## Ti3Co2Cu3 (space group P-62m, #189)
EAM (force field) results
modulus of rigidity (Hill average): 31.63 GPa
modulus of elasticity (Hill average): 85.87 GPa
elastic stiffness constant C11: 118.7 GPa
elastic stiffness constant C12: 84.84 GPa
elastic stiffness constant C13: 90.48 GPa
elastic stiffness constant C33: 140.1 GPa

## ordered In0.5Ga0.5As (space group Pmm2, #25)
r2SCAN results
remark: doubtful: the cell is unstable against strain in DFT
modulus of rigidity (Hill average): 22.64 GPa
modulus of elasticity (Hill average): 61.04 GPa
Poisson's ratio from the Hill-averaged bulk and shear moduli: 0.348
polycrystalline P-wave velocity: 3.846 km s⁻¹
transverse wave speed cT in a polycrystalline solid: 1.857 km s⁻¹
Debye temperature (elastic): 224.7 K